{"compound": "tetragonal MgZnO2", "space_group": "P-4m2, no. 115", "system": "P = 8 GPa", "method": "PBEsol", "total (electronic + ionic) dielectric constant": 7}